cubic AlW₇ (Im3̄m, #229) was studied in r²SCAN (remark: the magnetic order is undecided), where its largest atomic magnetic moment equals 0.07 Bohr magnetons, its saturation magnetisation μ_0M_s equals 0.03 T, its absolute value of the spin polarization at E_F equals 12 % and its energetic preference for ferromagnetism over the lowest-lying alternative ordering equals 0.5 meV per magnetic atom.
Within r²SCAN, monoclinic Cl₆CrTl₂V (C2/m, #12) is found to have a largest atomic magnetic moment of 3.36 Bohr magnetons, a saturation magnetisation μ_0M_s of 0.00 T and an energetic preference for ferromagnetism over the lowest-lying alternative ordering of -85 meV per magnetic atom.
Within r2SCAN+rVV10, orthorhombic CuEuS₃Sc (Cmcm, #63) (remark: the magnetic order is undecided) is found to have a largest atomic magnetic moment of 6.79 Bohr magnetons, a saturation magnetisation μ_0M_s of 0.00 T and an energetic preference for ferromagnetism over the lowest-lying alternative ordering of -1 meV per magnetic atom.
Within r2SCAN+U, trigonal F₆NaV₂ (P312, #149) is found to have a largest atomic magnetic moment of 2.20 Bohr magnetons, a saturation magnetisation μ_0M_s of 0.55 T and an energetic preference for ferromagnetism over the lowest-lying alternative ordering of 7 meV per magnetic atom.
orthorhombic GeLi₂MnO₄ (Pmn2₁, #31) was studied in r2SCAN+U, where its largest atomic magnetic moment equals 4.07 Bohr magnetons, its saturation magnetisation μ_0M_s equals 0.00 T and its energetic preference for ferromagnetism over the lowest-lying alternative ordering equals -4 meV per magnetic atom.
monoclinic Ba₄Fe₂Mn₂O₉ (P2, #3) was studied in r²SCAN, where its largest atomic magnetic moment equals 3.52 Bohr magnetons, its saturation magnetisation μ_0M_s equals 0.00 T and its energetic preference for ferromagnetism over the lowest-lying alternative ordering equals -260 meV per magnetic atom.
monoclinic Fe₃K₂O₆ (C2/m, #12) was studied in r2SCAN+U, where its largest atomic magnetic moment equals 3.97 Bohr magnetons, its saturation magnetisation μ_0M_s equals 0.00 T and its energetic preference for ferromagnetism over the lowest-lying alternative ordering equals -16 meV per magnetic atom.
Within r²SCAN, wurtz-kesterite CoLi₂S₄Sn is found to have a largest atomic magnetic moment of 2.37 Bohr magnetons, a saturation magnetisation μ_0M_s of 0.00 T and an energetic preference for ferromagnetism over the lowest-lying alternative ordering of -2 meV per magnetic atom.
tetragonal Al₂CuMn (P4/mmm, #123) was studied in r²SCAN, where its largest atomic magnetic moment equals 3.05 Bohr magnetons, its saturation magnetisation μ_0M_s equals 0.00 T, its absolute value of the spin polarization at E_F equals 0.0 % and its energetic preference for ferromagnetism over the lowest-lying alternative ordering equals -22 meV per magnetic atom.
Within GGA-PBE, orthorhombic Mn₅Rb₂Te₆ (F222, #22) is found to have a largest atomic magnetic moment of 4.03 Bohr magnetons, a saturation magnetisation μ_0M_s of 0.13 T and an energetic preference for ferromagnetism over the lowest-lying alternative ordering of -415 meV per magnetic atom.
triclinic Cr₂O₅ (dichromium pentoxide) (P1, #1) was studied in r2SCAN+U, where its largest atomic magnetic moment equals 1.27 Bohr magnetons, its saturation magnetisation μ_0M_s equals 0.00 T and its energetic preference for ferromagnetism over the lowest-lying alternative ordering equals -3 meV per magnetic atom.
CsScCr2S5 (C2/m) was studied in GGA-PBE, where its largest atomic magnetic moment equals 2.67 Bohr magnetons, its saturation magnetisation μ_0M_s equals 0.18 T and its energetic preference for ferromagnetism over the lowest-lying alternative ordering equals -4 meV per magnetic atom.
rhombohedral FeO₇VW (R3, #146) was studied in r2SCAN+U, where its largest atomic magnetic moment equals 4.01 Bohr magnetons, its saturation magnetisation μ_0M_s equals 0.00 T and its energetic preference for ferromagnetism over the lowest-lying alternative ordering equals -5 meV per magnetic atom.
Within r²SCAN, orthorhombic FeS (ferrous sulfide) (Pnma, #62) is found to have a largest atomic magnetic moment of 3.13 Bohr magnetons, a saturation magnetisation μ_0M_s of 0.00 T, an absolute value of the spin polarization at E_F of 0.0 % and an energetic preference for ferromagnetism over the lowest-lying alternative ordering of -195.5 meV per magnetic atom. In experiments on FeS (hexagonal), the ordered moment is 4 μB (for Fe, neutron diffraction).
cubic AgCl₆Cs₂U (Fm3̄m, #225) was studied in r2SCAN+rVV10 (remark: the magnetic order is undecided), where its largest atomic magnetic moment equals 2.68 Bohr magnetons, its saturation magnetisation μ_0M_s equals 0.11 T and its energetic preference for ferromagnetism over the lowest-lying alternative ordering equals 0.0 meV per magnetic atom.
tetragonal MnNi₈Sb (I4₁/a, #88) was studied in GGA-PBE, where its largest atomic magnetic moment equals 3.19 Bohr magnetons, its saturation magnetisation μ_0M_s equals 0.00 T, its absolute value of the spin polarization at E_F equals 0.0 % and its energetic preference for ferromagnetism over the lowest-lying alternative ordering equals -47.5 meV per magnetic atom.